When MgPt₃Ga₂ (P6/mmm) is calculated with r2SCAN, the states at Fermi level with spin-orbit coupling is 0.22 per eV per atom.